Calculated properties

| crystal | system | theory | lowest optical phonon frequency at Γ (imaginary shown as negative) [cm⁻¹] |
|---|---|---|---|
| χ-WCo₃ | biaxially strained by -3% in the (0001) plane, cell otherwise fixed | PBEsol | 122.3 |